Calculated properties

At the DFT-PBEsol level, hexagonal Ti2Si in P-62m, hexagonal shows a formation energy of -0.73 eV atom⁻¹. According to r2SCAN+D3(BJ), rhombohedral FrKCl2 in R-3m, rhombohedral has a formation energy of -2.25 eV atom⁻¹. According to DFT (LDA), ZrS2Br2 in P-1 (remark: doubtful: it includes the strain energy of another functional's geometry) has a formation energy of -1.46 eV atom⁻¹. At the optB86b-vdW level, NiAs-type IrSb (remark: doubtful: it includes the strain energy of another functional's geometry) shows a formation energy of -0.15 eV atom⁻¹. According to DFT-PBEsol, tetragonal Pt4CoCuAl6 in I4/mmm, tetragonal has a formation energy of -0.77 eV atom⁻¹. According to AM05, tetragonal TaV5Cr2 in I4/mmm, tetragonal (remark: doubtful: it includes the strain energy of another functional's geometry) has a formation energy of 0.01 eV atom⁻¹. According to hybrid DFT (HSE06), rhombohedral In2Ga3Al3As8 in R3m, rhombohedral (remark: doubtful: it includes the strain energy of another functional's geometry) has a formation energy of -0.49 eV atom⁻¹. According to DFT (LDA), Zr3Ir in Pm-3n (remark: doubtful: it includes the strain energy of another functional's geometry) has a formation energy of -0.45 eV atom⁻¹. According to SOGGA, tetragonal YPtAu2 in I4/mmm, tetragonal (remark: doubtful: it includes the strain energy of another functional's geometry) has a formation energy of -0.74 eV atom⁻¹. According to optB88-vdW, scheelite YNbO4 has a formation energy of -3.63 eV atom⁻¹. According to DFT-PBEsol, orthorhombic Sc2InN3 in Cmcm, orthorhombic has a formation energy of -1.27 eV atom⁻¹. At the hybrid DFT (HSE06) level, monoclinic NbMoAs4 in P2/m, monoclinic shows a formation energy of -0.49 eV atom⁻¹. At the DFT (r2SCAN) level, cubic Cs2NbI6 in Fm-3m, cubic shows a formation energy of -1.30 eV atom⁻¹. According to DFT (r2SCAN), orthorhombic RuCo2Ni2Al5 in Amm2, orthorhombic has a formation energy of -0.65 eV atom⁻¹. At the DFT-PBEsol level, NaLi3Mn2Br4Cl4 in Pm shows a formation energy of -1.42 eV atom⁻¹. At the DFT (LDA) level, monoclinic YLuSb2O8 in C2, monoclinic (remark: doubtful: it includes the strain energy of another functional's geometry) shows a formation energy of -2.73 eV atom⁻¹. At the PET-OMAD-S (machine-learned potential) level, RhAsSe in P213 shows a formation energy of -0.61 eV atom⁻¹. According to DFT (r2SCAN), K4InBr2Cl3 in C2/m has a formation energy of -1.90 eV atom⁻¹. According to PET-OMat-S (machine-learned potential), tetragonal ordered BaMg0.5Cd0.5 in P4/mmm, tetragonal has a formation energy of -0.18 eV atom⁻¹. At the DFT (r2SCAN) level, orthorhombic Ag3AuAl4O8 in Imm2, orthorhombic shows a formation energy of -2.22 eV atom⁻¹. According to hybrid DFT (HSE06), V3Mo4 in I4/mmm (remark: doubtful: it includes the strain energy of another functional's geometry) has a formation energy of -0.15 eV atom⁻¹. According to BEEF-vdW, monoclinic Sc4TiO4Se4 in C2/m, monoclinic (remark: doubtful: it includes the strain energy of another functional's geometry) has a formation energy of -2.48 eV atom⁻¹. According to r2SCAN+rVV10, orthorhombic Mo3WO8F8 in Imm2, orthorhombic has a formation energy of -2.51 eV atom⁻¹. At the DFT-PBEsol level, tetragonal BeCd4S5 in I-4, tetragonal shows a formation energy of -0.70 eV atom⁻¹.